When an I atom (in HIOSb; bonded to Sb; accepting an H bond from O) of the adsorbed product of the step O-SbI2* + H2O → O-SbI(OH)* + HI (earlier: SbI3 binds at O-H and loses I as HI) on low-cristobalite SiO₂ (101) facet terminated by single silanols at 4.9/nm² (coverage 0.61 per nm²) is calculated with r2SCAN ΔSCF on r2SCAN+rVV10 geometries (remark: not checked against measurements; the product may have lower forms; less sure, as electrons probably drifted into a level that the hole pulls down), the I 3d5/2 binding energy shift relative to I bonded to Sb in gas-phase SbI₃ is -0.02 eV and the I 3d5/2 BE shift due to final-state effects, referenced to I bound to Sb in SbI₃ vapor is -0.30 eV.